Simulation summary

| compound | case | method | remark | result |
|---|---|---|---|---|
| a-Al2O3 with an OH site density of 7.2 sites/nm² | reaction MoF6 → MoF5* + F* at a full inhibitor layer of ethanol (bound by EtOH + OH* → C2H5O* + H2O; 5.4 per nm²), less one molecule per cell,, in-plane cell area 1.11 nm², pressure of the gas 10 Pa | transition-state theory on rev-vdW-DF2//r²SCAN+rVV10 | not checked against measurements; one patch of a glass that a learned potential made; the inhibitors move aside, over an unknown barrier; the slab has a lower form; with estimated vibrations | log10 of the rate constant from the adsorbed state in s⁻¹ at 400 °C 2.3 |
| amorphous HfO2 with 6.7 OH per nm² | reaction Hf(NMe2)4 → HfC8H24N4(H)* (in which the surface's O-H bond parts, with what it took from the surface in brackets; Hf(NMe2)4 = tetrakis(dimethylamido)hafnium) at a full inhibitor layer of p-toluidine (bound by toluidine + OH* → C7H8N* + H2O; 4.2 per nm²), less one molecule per cell,, 1.19 nm² cell, gas at 10 Pa | transition-state theory on r²SCAN+rVV10 | not checked against measurements; one patch of a glass that a learned potential made; with estimated vibrations | Arrhenius activation energy referenced to the adsorbed state at 250 °C 0.60 eV; log10(A / s⁻¹) for the reaction from the adsorbed state at 250 °C 9.1; log10 of the rate constant from the adsorbed state in s⁻¹ at 250 °C 3.3; decadic logarithm of the reverse reaction rate constant, k in s⁻¹, at 250 °C 10.5; lg(rf / s⁻¹) per site, reverse reaction excluded, T = 250 °C -3.7 |
| clean Ru(0001) surface | reaction Hf(MeCp)2Me2 → HfC7H10* + C6H7* + CH3* (in which further bonds part too; Hf(MeCp)2Me2 = dimethylbis(methylcyclopentadienyl)hafnium), in-plane cell area 1.57 nm², pressure of the gas 10 Pa | transition-state theory on optB88-vdW//r²SCAN+rVV10 | r2SCAN+rVV10 missed its lab check on sticking probabilities; a higher saddle may lie on the way; a lower path may exist; other bonds change too; the saddle may be that of another motion | decadic logarithm of the reverse reaction rate constant, k in s⁻¹, at 250 °C -1.2; log10 of the reactive sticking probability at 250 °C 0.0 |
| bare TiN(100) | reaction Ru(EtCp)2 → C14H17Ru* + H* (by C-H scission, on the surface's metal atoms; Ru(EtCp)2 = bis(ethylcyclopentadienyl)ruthenium) at a full inhibitor layer of phenylphosphonic acid (bound by PhPO3H2 → PC6H6O3* + ½ H2; 4.5 per nm²), 1.78 nm² cell, gas at 10 Pa | transition-state theory on r²SCAN+rVV10 | not checked against measurements; from a constrained structure, not a true saddle; its electronic state is in doubt; the final products' energy is unknown; with estimated vibrations | lg(r_net / s⁻¹) per site, competing pathways excluded, T = 150 °C -34.6; lg(r_net / s⁻¹) per site, competing pathways excluded, T = 250 °C -28.1; lg(r_net / s⁻¹) per site, competing pathways excluded, T = 350 °C -23.7 |
| clean W(110) surface | tetrakis(dimethylamido)hafnium adsorbed on a full inhibitor layer of 1-hexene (bound by BuCHCH2 → C6H11* + ½ H2; 3.4 per nm²), less one molecule per cell,, cell footprint 1.48 nm² | transition-state theory on optB88-vdW//r²SCAN+rVV10 | not checked against measurements; with estimated vibrations | molecular desorption activation energy from the local Arrhenius slope at 250 °C 1.04 eV; log10 of the first-order rate constant for molecular desorption in s⁻¹ at 150 °C 6.7; log10 of the first-order rate constant for molecular desorption in s⁻¹ at 250 °C 9.1; log10 of the first-order rate constant for molecular desorption in s⁻¹ at 350 °C 10.7 |
| AlN(0001), with NH2 on three in four of the top Al atoms and NH3 on the rest, carrying the product of RuCpEt(CO)2 → Ru(C5H5)Et(CO)* + CO | reaction Ru(C5H5)Et(CO)* + H2 → RuHEt(CO)* + CpH, in-plane cell area 1.00 nm², pressure of the gas 10 Pa | transition-state theory on HSE06-D3(BJ)//r²SCAN+rVV10 | not checked against measurements; the polar slab has an unscreened field; the precursor's own reaction is doubtful; with estimated vibrations | log10 of the rate constant from the adsorbed state in s⁻¹ at 250 °C 1.1 |
| bare Cu(111) | tricarbonyl(trimethylenemethane)ruthenium adsorbed on a full inhibitor layer of p-toluidine (bound by toluidine → C7H8N* + ½ H2; 4.0 per nm²), less one molecule per cell,, 1.48 nm² cell | optB88-vdW//r²SCAN+rVV10 | not checked against measurements | molecular ΔE_ads (negative for binding) -0.79 eV |
| a-SiO2 with an OH site density of 4.1 sites/nm² | reaction OH* + Si(OH)(OtBu)3 → C12H27O4Si* + H2O (Si(OH)(OtBu)3 = tris(tert-butoxy)(hydroxy)silane) at a full inhibitor layer of (dimethylamino)trimethylsilane (bound by SiMe3(NMe2) + H* → SiC3H9* + C2H7N; 2.8 per nm²), less one molecule per cell,, in-plane cell area 1.45 nm², pressure of the gas 10 Pa | transition-state theory on ωB97M-V//r²SCAN+rVV10 | not checked against measurements; one patch of a glass that a learned potential made; the slab has a lower form; with estimated vibrations | Arrhenius activation energy referenced to the adsorbed state at 250 °C 1.46 eV; log10 of the rate constant from the adsorbed state in s⁻¹ at 250 °C -1.6; decadic logarithm of the reverse reaction rate constant, k in s⁻¹, at 250 °C 5.6; Arrhenius activation energy of the gaseous product's desorption step, 250 °C 0.30 eV; log10 of the rate coefficient for desorption of the gaseous product in s⁻¹ at 250 °C 9.2; log10 of the reactive sticking probability at 250 °C -12.4 |
| Si0.5Ge0.5(100) with Si–Ge dimers each carrying OH on the Si and H on the Ge, the OH alternating sides along the row | reaction Ge-H* + MoO2Cl2 → Ge-(MoO2Cl2·H)*, cell footprint 1.22 nm² | HSE06-D3(BJ)//r²SCAN+rVV10 | r2SCAN+rVV10 missed its lab check on barriers; a lower, reacted state exists; one random arrangement of the alloy | energy barrier with respect to the adsorbed state 0.77 eV |
| clean Mo(110) surface | reaction C6H13S* → C6H13* + S* at a full inhibitor layer of hexanethiol (bound by HexSH → C6H13S* + ½ H2; 5.9 per nm²), cell footprint 1.54 nm² | transition-state theory on optB88-vdW//r²SCAN+rVV10 | r2SCAN+rVV10 missed its lab check on layers' densities and losses; the loss may only thin the layer; the product can fall back, so it assumes a further step that takes 1 s; the products may lie far above their lowest places; with estimated vibrations | lg(r_net / s⁻¹) per site, competing pathways excluded, T = 150 °C -2.1; lg(r_net / s⁻¹) per site, competing pathways excluded, T = 250 °C -1.7; lg(r_net / s⁻¹) per site, competing pathways excluded, T = 350 °C -1.5; lg(r_net / s⁻¹) per site, competing pathways excluded, T = 450 °C -1.3 |
| a-Si3N4 with 4.3 NH2/nm² and 4.3 NH/nm² | reaction [C6H5O]* + Hf(NMe2)4 → NMe2* + [C6H5O]Hf(NMe2)3 (Hf(NMe2)4 = tetrakis(dimethylamido)hafnium) at a full inhibitor layer of phenol (bound by phenol → C6H5O* + H*; 1.7 per nm²), in-plane cell area 1.16 nm², pressure of the gas 10 Pa | transition-state theory on ωB97M-V//r²SCAN+rVV10 | not checked against measurements; from a constrained structure, not a true saddle; its edge-sharing tetrahedra may be unusually reactive; one patch of a glass that a learned potential made; the slab has a lower form; with estimated vibrations | log10 of the rate constant from the adsorbed state in s⁻¹ at 250 °C -6.5 |
| distorted bare cubic TaN(100) surface | reaction aniline → NHPh* + H* (by N-H scission, with the H going to the surface's N), in-plane cell area 1.54 nm², pressure of the gas 10 Pa | transition-state theory on rev-vdW-DF2//r²SCAN+rVV10 | this method missed its lab check on sticking probabilities; a structure isn't fully relaxed; its electronic state is in doubt; the ideal slab's distortion is peculiar to this cell; with estimated vibrations | log10 of the rate constant from the adsorbed state in s⁻¹ at 250 °C 1.4 |